Calculated properties

[PET-OMat-S (machine-learned potential)] orthorhombic FeNiPdPt (space group Pmmm, #47): heat of formation = -0.1 eV/atom
[PET-OMat-S (machine-learned potential)] PdAuSn8 (space group C222): heat of formation = -0.2 eV/atom
[PET-OMat-S (machine-learned potential)] orthorhombic FeMn6Pt (space group Cmcm, #63): heat of formation = -0.1 eV/atom
[MACE-MPA-0 (machine-learned potential)] tetragonal Ag3I2Na3O2 (space group P-4m2, #115): heat of formation = -0.8 eV/atom